First-principles data

formula & symmetry & system & theory & remark & result \\
\hline
gaseous FeI2(CO)2⁻ & - & quartet, anion of: dicarbonyldiiodoiron & ωB97X-D3(BJ) & - & zero-point energy 0.429 eV; ω_min (harmonic) 32 cm⁻¹; highest harmonic vibrational frequency 2136 cm⁻¹ \\
amorphous Ta2O5 film surface with an areal OH density of 4.7/nm² & - & reaction RuCpEt(CO)2 → Ru(C5H5)Et(CO)* + CO (RuCpEt(CO)2 = dicarbonyl(cyclopentadienyl)(ethyl)ruthenium), A = 1.27 nm² per cell & r²SCAN+rVV10 & not checked against measurements; one patch of a glass that a learned potential made; the slab has a lower form & energy of the adsorbed products relative to the separated reactants 0.85 eV; ΔE, separated reactants → separated products 1.06 eV; E_des of the gaseous product 0.21 eV \\
aqueous cleavage of the B-O bond of [B(OH)F2-OSiH3]⁻ (a cluster model of borosilicate glass) by F⁻ & - & microsolvated by 3 extra waters, 1 mol/L etchant, direct reaction without forming an adduct, not the most favorable path found & DLPNO-CCSD(T)/CBS//B3LYP-D4 plus ωB97M-V/SMD solvation & this method missed its lab check; continuum solvation is poor at so high a charge & ΔG‡ at 25 °C (maximum rise in G from the reactants or any prior minimum) 156.5 kJ mol⁻¹ \\
the gas-phase reaction SiCl3(OMe) → SiCl3 + OMe & - & - & ωB97M-V//PBE0-D3(BJ) & not checked against measurements & bond dissociation enthalpy, ΔH_298 488.2 kJ mol⁻¹; reaction Gibbs free energy at 298 K and 1 bar 438 kJ mol⁻¹; reaction Gibbs free energy at 500 K and 1 bar 402 kJ mol⁻¹; reaction Gibbs free energy at 700 K and 1 bar 367 kJ mol⁻¹ \\
YAl3N4 & Cm & interstitial B, an ordered alloy & hybrid DFT (HSE06) & a lower state may be missing; the guest may have taken a host atom's site; this method missed its lab check & q_max (stable charge states) 3 e \\
adsorbate-free W(110) & - & N atom (in C2H6N; bonded to 2 C, and to 2 W of the surface; one of 2 alike) of reacted Sn(NMe2)4 (split into C4H12N2Sn (on W) and 2 × C2H6N (on W)), at a coverage of 0.88/nm² & PBEsol ΔSCF on r²SCAN+rVV10 geometries & not checked against measurements; other products may be lower & N 1s core-electron binding energy shift (ΔCEBE) relative to N attached to 2 C and one Sn in gaseous TDMASn, corrected by adding the work function of the surface without adsorbates 0.14 eV \\
amorphous indium gallium zinc oxide with an atomic ratio of In:Ga:Zn = 4:1:1 & - & O atom (bonded to 2 In, 1 Ga and 1 Zn; 3.92 Å from the defect) at interstitial H (charge +1; as a hydroxyl; nearest metals Zn at 2.4 Å, In at 2.5 Å, In at 2.6 Å, In at 2.7 Å and In at 2.7 Å) & LAK on r²SCAN geometries & such values missed their lab check; a learned potential made the glass & oxygen-17 quadrupolar coupling C_Q 1.77 MHz \\
amorphous indium gallium zinc oxide with an atomic ratio of In:Ga:Zn = 2:2:1 & - & O atom (of those within 4 Å) whose 1s level changes most at interstitial H (charge -1) & LAK ΔSCF on r²SCAN geometries & not checked against measurements; a learned potential made the glass; without the cell's charged background, about 0.2 eV higher per unit of positive charge; some sites aren't minima in HSE06; some sites include a lasting rearrangement of the glass; most sites probably have a lower form & mean shift in O 1s core-electron binding energy (ΔCEBE) across 32 sites, measured from the oxygen average in the defect-free film -0.39 eV; ΔBE(O 1s) relative to the O mean in the defect-free film (min of 32 sites) -1.00 eV; highest O 1s core-level shift among 32 sites, relative to the mean O 1s binding energy of the defect-free film 0.80 eV; O 1s core-level shift (CLS) from the mean O 1s binding energy of the defect-free film, averaged over the 3 sites with 2 In and 1 Ga nearest neighbours -0.57 eV; avg. ΔBE(O 1s) (3 sites bonded to 3 In, vs. mean O BE of the defect-free film) -0.63 eV; O 1s core-level shift (CLS) from the mean O 1s binding energy of the defect-free film, averaged over the 3 sites with 3 In and 1 Ga nearest neighbours -0.24 eV \\